DFT results

1. tetragonal Mo₅Si₃ [I4/mcm], vanadium replacing molybdenum (6-fold site), 10% V substitution: DFT-PBEsol density of states within about 0.4 eV of the Fermi level 0.613 states/eV per atom
2. Ru₃Co₂NiCu₂ [C222], palladium replacing cobalt (Pd(Co)) (site 2 of 2), 1/8 substitution: DFT (r2SCAN) density of states within about 0.4 eV of the Fermi level 1.014 states/eV per atom, spin polarisation near the Fermi level -17.13 %, net spin moment of the cell 23.18 μB, largest spin moment on one atom 1.952 μB
3. La₂NiGa₆ [Fm-3m]: PBEsol+DMFT largest lasting moment of a d shell in the paramagnet 0.036 μB, largest instantaneous moment of a d shell 1.000 μB, mass enhancement of the quasiparticles 1.054
4. Y₃Au₄Si₄ [Immm], silver replacing gold (Ag(Au)) (3-fold site), 25% Ag substitution: DFT (r2SCAN) density of states within about 0.4 eV of the Fermi level 0.353 states/eV per atom